Calculated properties

otherwise H-covered 4H-SiC(000-1), reaction SiH2Cl2(g) → SiH2Cl* + Cl* (dissociative adsorption) at two neighbouring top atoms (bare C and bare C), 0.98 nm² cell | RPBE//r²SCAN+rVV10 (remark: not checked against measurements; its electronic state is in doubt) | adsorption energy before reaction (negative if bound) 0.20 eV
isolated slab with 6 metal-atom layers built from bulk ferroelectric Pca21 Hf0.5Zr0.5O2 in the (001) orientation, polarized along c, alternating planes of hafnium and zirconium, ion pairs added at 1 per 26 Å², Cl⁻ on the positive face and H⁺ on the negative face | r²SCAN+rVV10 (remark: not checked against measurements) | CN_eff (cation layer 1 from the polarization's positive face) 5.4 | CN_eff (cation layer 2 from the polarization's positive face) 7.0 | CN_eff (cation layer 3 from the polarization's positive face) 6.8 | CN_eff (cation layer 4 from the polarization's positive face) 6.8 | CN_eff (cation layer 5 from the polarization's positive face) 6.7 | CN_eff (cation layer 6 from the polarization's positive face) 5.7
amorphous Ta30Si45N25, melt-quenched | PBEsol (remark: a learned potential made the glass) | typical spacing between each nitrogen atom and the closest other nitrogen atom 2.68 angstrom | typical distance from N to its nearest Ta neighbor 2.06 angstrom | typical distance from N to its nearest Si neighbor 1.80 angstrom | typical spacing between each tantalum atom and the closest other tantalum atom 2.93 angstrom | typical distance from Ta to its nearest Si neighbor 2.58 angstrom | typical spacing between each silicon atom and the closest other silicon atom 2.41 angstrom
TiCl2(a) → TiCl(a) + Cl(a) on the Al-terminated (110) face of Al3Ti | rev-vdW-DF2 (remark: this method puts whole depositions too far uphill) | ΔE_rxn (species adsorbed separately) 0.64 eV
reaction of adsorbed hfac with adsorbed N2H4 to give adsorbed Hhfac and adsorbed NH2NH on Cu(111), Hhfac: hexafluoroacetylacetone (enol), hfac: hexafluoroacetylacetonate | harmonic transition-state theory on optB88-vdW//rev-vdW-DF2 (remark: the same calculation in rev-vdW-DF2 missed its lab check on barriers) | log10 of the reverse reaction rate per site in s⁻¹ at unit coverages and 300 °C 11.9
reaction Rh(acac)3* → Rh(CH3C(O)CHC(CH2)O)(acac)2* + H* on Rh(111) precovered with 3.8 CO per nm², 1.57 nm² cell, acac: acetylacetonate | rev-vdW-DF2 (remark: this method missed its lab check on clean surfaces' barriers; the barrier may be too high, as the path starts above the reactants' lowest state; any barrier to entering the layer is left out) | ETS − E(gas-phase reactant) -2.56 eV
cation–anion codoped Pca2₁ HfO2 (V on 6.25% of cation sites, N on 3.12% of anion sites), unstressed, disorder represented by a single Hf30V2O62N2 quasirandom cell | HSE06 on r²SCAN+rVV10 geometries (remark: not checked against measurements) | theoretical electronic band gap (counting any defect levels) 3.7 eV
single O atom inserted into amorphous Ir45Ta55, avg. over cells, w/o ZPE | PBEsol on rescaled r²SCAN geometries (remark: not checked against measurements; a site's energy may be too low, if the glass itself settled; for H in metallic glasses such barriers are mostly above the measured ones; a learned potential made the glass) | activation energy for diffusion Qd 2.00 eV